Computed values

SrLiAuGeS2Se2 (P1) by HISS (remark: doubtful: the cell and its end members may not have kept one structure) -> energy of mixing ΔE_mix (reference states: SrLi2GeS2Se2 and SrAu2GeS2Se2, both in space group C2) 25.93 meV atom⁻¹